Calculated properties

At the DFT-PBE level, the (110) surface of TiMoN (I41md) (5.9 Å film) (remark: doubtful: it includes the strain energy of another functional's geometry) shows a surface energy of 2.65 J/m2.
According to DFT-PBEsol, the (100) Si3C surface (Pmn21) (8.4 Å thick) has a mean distance to the nearest neighbour of 1.860 Å, a distance between the film's outermost nuclei of 6.696 Å and a shortest distance between two atoms of 1.779 Å.